First-principles data

When a PKA on the Se sublattice of WSe2 (2H, 3-fold W-coordinated PKA, 150 atoms, T = 0 K, r2SCAN+rVV10 lattice constants, PKA direction [-1 0.24 0.76 0.03] at 38° to a bond, impact parameter 1.0 Å on the Se atom 3.1 Å ahead, one run, E_PKA = 27.1 eV) is calculated with r2SCAN molecular dynamics, the number of vacant Se sites left is 1, the number of vacant W sites left is 0.00, the number of atoms left out of place (interstitial, shifted or on another element's site) is 1, the number of atoms that took a like atom's site is 0.00 and the final distance of the struck atom from its site is 7.6 Å.